1. In$_2$O$_3$, (0001)-oriented film, about 10 Å thick, with Y for the outermost In: LDA electron affinity 2.33 eV
2. PtAu (10$\bar{1}$0) in R$\bar{3}$m, no. 166, 4.9 Å film: PBE (remark: doubtful: it includes the strain energy of another functional's geometry) E$_{surf}$ 1.17 J m-2
3. RbSbF$_6$ (11$\bar{2}$0) in R$\bar{3}$, no. 148, 15.5 Å film: r2SCAN electron affinity 3.96 eV
4. Li$_3$Ga$_2$ (0001) in R$\bar{3}$m, no. 166, 18.4 Å film: PBEsol E$_{surf}$ 1.94 J m-2
5. BiSbTe$_3$ in R$\bar{3}$m, no. 166, 2D form, 3 layers: revPBE+D3(BJ) (remark: doubtful) valence band maximum below the vacuum level 4.60 eV
6. InGaSSe in R3m, no. 160, 2D form, 3 layers: PBE+D3 (remark: doubtful) hole eff. mass (directional harmonic avg.) 2.957 m₀
7. TaZrS4 in P2/m: PBE+D3(BJ) density of states within about 0.4 eV of the Fermi energy 0.348 states/eV per atom
8. Li$_2$VO$_2$F, (100)-oriented film, about 9 Å thick (on the ordered crystal's own axes), with Mn for the outermost V: PBEsol vacuum work function 4.11 eV
9. HP3-SiS$_2$ (110), 6.0 Å film: PBE+D3(BJ) (remark: doubtful: it includes the strain energy of another functional's geometry) E$_{surf}$ 0.75 J m-2
10. Si in C2/m, no. 12, neutral Si vacancy (site 2 of 4), 48-atom cell, from the pure elements: r2SCAN (remark: doubtful: it includes the strain energy of another functional's geometry) formation enthalpy 4.03 eV
11. Ag$_2$PdSn (100) in Pmmn, no. 59, 9.4 Å film: r2SCAN E$_{surf}$ 0.83 J m-2
12. Ag3AsO4 in P-43n: PBEsol+D3(BJ) (remark: doubtful: it includes the strain energy of another functional's geometry) formation energy -0.52 eV/atom [expt.: formation enthalpy -634.3 kJ/mol (298 K)]
13. Nb$_2$S$_5$ in Pmmn, no. 59, 2D form, 1 layer: rVV10 valence band maximum below the vacuum level 6.66 eV
14. Al$_5$B$_2$P$_7$ in Cm, no. 8: r2SCAN length of lattice vector a 6.417 Å, b 25.76 Å, lattice constant c 3.648 Å
15. SnGeRhVTe$_6$, 2D form: r2SCAN (remark: doubtful) valence band maximum below the vacuum level 4.95 eV
16. Fe$_2$Co$_2$Ni in C2/m, no. 12: PBE atomic volume 11.3 Å³ per atom
17. LuTlPI in R3m, no. 160, 2D form, 3 layers: r2SCAN+rVV10 (remark: doubtful) electron affinity 4.53 eV
18. Ga$_2$SeS in P3m1, no. 156, 2D form, 2 layers: revPBE+D3 (remark: doubtful) valence band maximum below the vacuum level 5.76 eV
19. In$_3$Ga$_3$Sb$_2$As$_4$ (010) in Cm, no. 8, 12.8 Å film: LDA electron affinity 4.22 eV
20. PbSnTeSe in P4/mmm, no. 123: PET-OMat-S (machine-learned potential) alloy formation enthalpy from the P4/mmm parent compounds PbSnTe$_2$ and PbSnSe$_2$ 37.85 meV atom⁻¹
21. Ge$_7$Si in R3m, no. 160, neutral Si vacancy, 32-atom cell: LDA total spin moment m$_s$ of the cell 0.001 μ_B, largest on-site spin moment 0.000 μ_B
22. AlCu$_2$InO$_4$ in P$\bar{3}$m1, no. 164, neutral In vacancy, 32-atom cell: PBE mean radial displacement of the defect's first coordination shell (positive outward) 0.101 Å, max. displacement of host atoms 0.201 Å
23. Li$_4$Cl$_3$F in Pm$\bar{3}$m, no. 221: r2SCAN+D3(BJ)-ATM (remark: doubtful: the cell and its end members may not have kept one structure) alloy formation enthalpy from the Fm$\bar{3}$m parent compounds LiF and LiCl 124.8 meV atom⁻¹
24. WMo$_3$N$_2$ (100) in Imm2, no. 44, 8.4 Å film: PBE E$_{surf}$ 2.02 J m-2